orthorhombic Sc$_2$GeP (Cmcm, no. 63) / DFT-r2SCAN / unscreened plasma frequency 3.00 eV / Fermi velocity v$_F$ (rms) 4.59 ×10⁵ m/s / λ × ρ$_0$ 26.6 ×10⁻¹⁶ Ω m² / lowest plasma frequency ω$_p$ 2.27 eV / max. plasma freq. 3.95 eV / best-axis ρλ 14.6 ×10⁻¹⁶ Ω m²
cubic Sr$_2$YPdO$_6$ (Fm$\bar{3}$m, no. 225) / DFT-r2SCAN / unscreened plasma frequency 1.82 eV / Fermi velocity v$_F$ (rms) 2.10 ×10⁵ m/s / λ × ρ$_0$ 32.5 ×10⁻¹⁶ Ω m² / transport spin polarization -100 %